Computed values

| Formula | System | Functional | Remark | ¹⁷O C_Q [MHz] | Asymmetry η_Q of the quadrupole coupling tensor |
|---|---|---|---|---|---|
| amorphous InGaZnO4 (cooled at 270 K/ps) | O atom (bonded to 3 In and 1 Ga; to 2 In and 1 Ga without the defect; 3.63 Å from the defect) at an O vacancy holding one H (charge -1; as H on metal; the missing O was bonded to 2 In and 1 Ga; nearest metals Zn at 1.5 Å, In at 1.9 Å, Zn at 2.1 Å, Zn at 2.6 Å and Ga at 3.0 Å) | r2SCAN | such values missed their lab check; a learned potential made the glass; metals trap two of the electrons, and in HSE06 such forms are almost never as stable as charge +1; includes a lasting rearrangement of the glass | 4.27 | 0.46 |